Simulation summary

Crystal	Space group	Case	Theory	Remark	Result	measured
cubic tungstia	Pm3̄m	under biaxial strain of -1.6% in the (111) plane	HSE06@PBE	-	computed bandgap energy 2.17 eV	unstrained WO3 (P21/c): band gap = 2.7 eV
rhombohedral PbMg₃Se₂Te₂	R3m	-	PET-MAD-S 1.6 (machine-learned potential)	-	lowest zone-center optical phonon frequency (negative if imaginary) 44.30 cm⁻¹	-
WMoO6	P4cc	-	r²SCAN	-	lowest zone-center optical phonon frequency (negative if imaginary) -188.3 cm⁻¹	-
monoclinic Cu₂In₃	C2/m	under 5 GPa	r²SCAN	-	d_max from In to its first coordination shell 2.716 angstrom; volume change -6.323 %	-
berndtite (stannic sulfide)	P3̄m1	[112̄0] axis strained uniaxially by -2%	PBE+rVV10L	-	computed bandgap energy 1.31 eV	SnS2 (P-3m1): band gap = 2.21 eV (single crystal, grown by chemical vapor transport)
InGa2Sb2Bi	P3m1	-	PET-OMAD-S (machine-learned potential)	-	heat of formation -0.04 eV atom⁻¹	-
hexagonal SrAgAs	P6₃/mmc	[11̄00] axis strained uniaxially by -2.4%	LDA	-	computed bandgap energy 0.00 eV	-
monoclinic ScB₄Al₃N₈	Pm	-	LDA	-	hole eff. mass (directional harmonic avg.) 0.939 m0	-
tetragonal Ba₂CaWS₆	I4/m	under biaxial strain of +2% in the (100) plane	CHGNet 0.3.0+D3(BJ) (machine-learned potential)	-	cell volume per atom 24.6 A^3/atom	-
rhombohedral ferric fluoride	R3̄c	(0001) in-plane biaxial strain of +3%, no out-of-plane cell relaxation	PET-OMat-S (machine-learned potential)	doubtful: the cell's symmetry or starting geometry may have kept it from a lower structure	highest Γ-point phonon frequency of the simulation cell 665.6 cm⁻¹; energy difference ΔE with respect to the unstrained lattice 12.26 meV atom⁻¹; mean in-plane stress σ∥ (positive = tensile) -2.669 GPa	-
ZrTaSi2	P4/mmm	-	MACE-MPA-0 (machine-learned potential)	without LO-TO splitting	highest-frequency Γ mode without LO–TO splitting 370 cm⁻¹	-
monoclinic ZrWAl₆	C2/m	under biaxial strain of -1% in the (001) plane	SevenNet-l3i5 (machine-learned potential)	-	energy difference ΔE with respect to the unstrained lattice 1.236 meV atom⁻¹; mean in-plane stress σ∥ (positive = tensile) -1.260 GPa	-
tetragonal ZrNbCN	P4/mmm	[001] axis strained uniaxially by -1.5%	GGA-PBEsol	without LO-TO splitting	highest-frequency Γ mode without LO–TO splitting 593 cm⁻¹	-
trigonal NiPtTe₂	P3̄m1	-	GGA-PBE	-	heat of formation -0.20 eV atom⁻¹	-
trigonal Zr₂Sn₂S₇Se	P3m1	under 2 GPa	RPBE	-	computed minimum direct band gap 1.086 eV	-
hexagonal ScAuSi	P6̄m2	(0001) in-plane biaxial strain of -1.5%, no out-of-plane cell relaxation	r²SCAN	-	energy difference ΔE with respect to the unstrained lattice 9.734 meV atom⁻¹; mean in-plane stress σ∥ (positive = tensile) -5.995 GPa	-